First-principles data

monoclinic ordered GdAgTe$_{0.5}$Se$_{1.5}$ in Cm was studied in r2SCAN+rVV10, where its electron mass (at 20° from c) equals 0.35 m_e, its electron mass (at 2° from [101]) equals 0.40 m_e and its electron mass (along b) equals 0.78 m_e.
Within r2SCAN+rVV10, monoclinic Sc$_{2}$RbBr$_{6}$ in C2/m is found to have an electron mass (normal to the bc plane) of 2.0 m_e, an electron mass (along b) of 12 m_e and an electron mass (along c) of 33 m_e.
monoclinic RuMg$_{2}$La$_{3}$O$_{9}$ in P2$_{1}$/c was studied in r²SCAN, where its electron mass (along a) equals 6.4 m_e.
triclinic PdC$_{6}$N$_{4}$H$_{8}$Cl$_{2}$ in P$\bar{1}$ was studied in r2SCAN+rVV10, where its electron mass (at 20° from [101]) equals 4.6 m_e, its electron mass (at 17° from [11−1]) equals 10 m_e and its electron mass (at 23° from [1−10]) equals 24 m_e.
C3H2O4 in P41212 was studied in r2SCAN+rVV10, where its electron mass (in the ab plane) equals 12 m_e and its electron mass (along c) equals 14 m_e.
Within r²SCAN, monoclinic AuAgS$_{2}$ in P2$_{1}$/c is found to have an electron mass (at 10° from c) of 0.22 m_e, an electron mass (at 10° from the normal to the bc plane) of 0.87 m_e and an electron mass (along b) of 1.8 m_e.
Within r²SCAN, orthorhombic MnSb$_{2}$S$_{4}$ in Pnma is found to have an electron mass (along b) of 0.22 m_e, an electron mass (along a) of 0.85 m_e and an electron mass (along c) of 1.4 m_e.
C12H14O7 in P21 was studied in r2SCAN+rVV10, where its electron mass (along a) equals 21 m_e and its electron mass (along b) equals 30 m_e.
Within r2SCAN+rVV10, orthorhombic In$_{2}$BaTe$_{2}$Se$_{2}$ in Cccm is found to have an electron mass (along a) of 0.27 m_e, an electron mass (along c) of 0.35 m_e and an electron mass (along b) of 0.89 m_e.
monoclinic chromium antimony triselenide in P2$_{1}$/m was studied in r2SCAN+rVV10, where its electron mass (at 18° from the normal to the bc plane) equals 0.41 m_e, its electron mass (along b) equals 0.63 m_e and its electron mass (at 18° from c) equals 0.84 m_e.
Within r2SCAN+rVV10, rhombohedral AgYTeS in R$\bar{3}$m is found to have an electron mass (in the ab plane) of 0.73 m_e and an electron mass (along c) of 0.79 m_e.
Within r²SCAN, hexagonal MoBeN$_{2}$ in P6$_{3}$mc is found to have an electron mass (in the ab plane) of 0.67 m_e and an electron mass (along c) of 0.53 m_e.
Within r2SCAN+rVV10, trigonal Au$_{3}$RbSe$_{2}$ in P$\bar{3}$m1 is found to have an electron mass (in the ab plane) of 0.34 m_e and an electron mass (along c) of 0.47 m_e.
Mg2ZnS3 in Cc was studied in r²SCAN, where its electron mass (at 22° from the normal to the ab plane) equals 0.26 m_e, its electron mass (at 22° from a) equals 0.27 m_e and its electron mass (along b) equals 0.27 m_e.
Within r2SCAN+rVV10, Rb4HgAs2 in R-3m is found to have an electron mass (in the ab plane) of 0.31 m_e and an electron mass (along c) of 0.25 m_e.
monoclinic Sr$_{3}$SeO$_{6}$ in Cc was studied in r²SCAN, where its electron mass (at 3° from [101]) equals 0.61 m_e, its electron mass (along b) equals 0.66 m_e and its electron mass (at 3° from [10−1]) equals 0.74 m_e.